Computed values

Calculations on a substitutional Nb impurity at the Si site in alpha-quartz silica (charge 0, spin 1/2, about C2 symmetry, nucleus: O with 2 Si at 1.61 Å, 4.26 Å from the atom with the most spin, mean of 2 alike) with HSE06 yield a ¹⁷O A-tensor eigenvalue of smallest magnitude of -0.33 MHz, an intermediate-magnitude principal value of the ¹⁷O hyperfine tensor of -0.44 MHz, a principal component of A(¹⁷O) with the largest absolute value of -0.82 MHz and a core-polarization contribution to the ¹⁷O isotropic hyperfine coupling constant of -0.01 MHz.
With HSE06, we obtain for La on Hf's site in monoclinic HfO2 (P21/c) (charge 0, spin 1/2, about C1 symmetry, nucleus: O with 2 Hf at 2.04 to 2.10 Å, 1 O at 2.10 Å and 1 La at 2.36 Å, with the most spin) a ¹⁷O A-tensor eigenvalue of smallest magnitude of 24.2 MHz, an intermediate-magnitude principal value of the ¹⁷O hyperfine tensor of 25.7 MHz, a principal component of A(¹⁷O) with the largest absolute value of -218 MHz and a core-polarization contribution to the ¹⁷O isotropic hyperfine coupling constant of 69.6 MHz.